First-principles data

When the nearest metal to an H on metal at interstitial H (charge -1) in low-density amorphous InGaZnO4 (4.75 g/cm³) is calculated with HSE06 ΔSCF on r2SCAN geometries (remark: not checked against measurements; a learned potential made the glass; some sites aren't minima in HSE06; some sites include a lasting rearrangement of the glass; most sites probably have a lower form), the 1σ spread of the Ga 2p core-level binding-energy shift over 15 sites where that atom is Ga is 0.21 eV and the 1σ spread of the In 3d core-level binding-energy shift over 10 sites where that atom is In is 0.37 eV.